DD-RSH-CAM gives the point defect C_O in brookite titanium dioxide (site 8c at 0.18 0.51 0.35) (remark: further charges may be stable) a (+4/-2) level relative to the valence band maximum of 3.62 eV and a (+4/-2) level's depth below the conduction band minimum of 1.06 eV.
DD-RSH-CAM predicts that Cl on O's site in ZnC2O4 (P21/c) (site 4e at 0.2 0.2 0.82) has a (+1/0) level relative to the valence band maximum of 4.82 eV, a (+1/0) level's depth below the conduction band minimum of 2.96 eV, a (0/-1) level relative to the valence band maximum of 6.39 eV and a (0/-1) level's depth below the conduction band minimum of 1.39 eV.